{"formula": "hexagonal LaH₃O₃", "sg": "P6₃/m", "case": "(0001) slab, 9.5 Å film", "xc": "HISS", "ionisation energy [eV]": 7.05}